Calculated properties

Ba2BiV2O7(PO4) in P2_1/c | r2SCAN meta-GGA | number of electrons in occupied 5p states per Ba atom 5.9 | occupied Ba 5p band center relative to the valence band maximum -10.09 eV | number of electrons in occupied 6s states per Bi atom 1.8 | occupied Bi 6s band center relative to the valence band maximum -7.68 eV | number of electrons in occupied 6p states per Bi atom 1.2 | occupied Bi 6p band center relative to the valence band maximum -3.93 eV